First-principles data

Formula; Symmetry; System; Functional; Magnetization M [μB/atom]
Fe2TeS6; P42/mnm; -; PBEsol; 0.4
Ni3Sn-type SnMn3; -; at 2 GPa; r²SCAN; 2.7
Au3Pt4Cr; I4/mmm; on the lattice of CrPt4Cu3; PBEsol; 0.3
CrMnP2; P63/mmc; -; AM05; 0.3